Calculated properties

* elemental silicon, complex formed by substitutional sulfur and substitutional gallium, overall spin moment 0 μB when the defect charge is +1, 1 μB when it is 0: HSE06 hybrid DFT (remark: such values missed their lab check) reorganization energy in charge state +1, from the optimized geometry of charge state 0 0.04 eV, Huang–Rhys S of the final charge state +1 after a vertical transition at the geometry of charge state 0 2.0, ħω_eff, charge state q = +1, along the +1/0 configuration coordinate 21 meV, reorganization energy in charge state 0, from the optimized geometry of charge state +1 0.04 eV, Huang–Rhys S of the final charge state 0 after a vertical transition at the geometry of charge state +1 1.8, ħω_eff, charge state q = 0, along the +1/0 configuration coordinate 20 meV
* Hf(NMe2)4 adsorbed on amorphous Ta2O5 with 4.7 OH per nm², coverage 0.79 per nm², reacted: HfC8H26N4 (with H2 from the surface, on O): r²SCAN+rVV10 (remark: not checked against measurements; one small patch, and a learned potential made the glass; the surface is metastable, as it has a lower form; other products may be lower) energy of reactive adsorption from the gas phase, negative for exothermic adsorption -4.31 eV